First-principles data

At the r²SCAN+rVV10 level, Ta2Te2Se (C2/m) shows a compression modulus of 46 GPa.
At the r²SCAN+U+rVV10 level, monoclinic Mo7TeBr16Cl8 (Cm) shows a compression modulus of 14 GPa.
According to r2SCAN, Ni5AsSe2 (I4/mmm) has a compression modulus of 36 GPa.
According to r2SCAN, RbOCN (Ima2) has a compression modulus of 22 GPa.
At the r²SCAN+rVV10 level, monoclinic Ni3Cu7 (C2/m) shows a compression modulus of 191 GPa.
At the r2SCAN level, AgNiF3 (Cmcm) shows a compression modulus of 92 GPa.
At the r2SCAN level, rhombohedral Y2GeS (R-3m) shows a compression modulus of 75 GPa.
At the r2SCAN level, Hf3Al2 (P42/mnm) shows a compression modulus of 122 GPa.
According to r2SCAN, orthorhombic TiNbAs (Pnma) has a compression modulus of 167 GPa.
At the r2SCAN level, rhombohedral Sc4ZrN4 (R-3m) shows a compression modulus of 162 GPa.
According to r2SCAN, tetragonal RuPt3 (P4/nmm) has a compression modulus of 286 GPa.
According to r2SCAN, monoclinic La6Pt2N (P21/c) has a compression modulus of 51 GPa.